Calculations on LaGeN2 (C2/c) with r2SCAN yield an n-type DOS effective mass of 0.59 m_0, an effective density of states in the conduction band at 300 K of 1.1e+19 cm^-3, a gap to the next-higher conduction band of 0.39 eV, a hole effective mass of 1.8 m_0, a hole DOS effective mass of 2.0 m_0 and an effective valence band density of states (300 K) of 7.2e+19 cm^-3.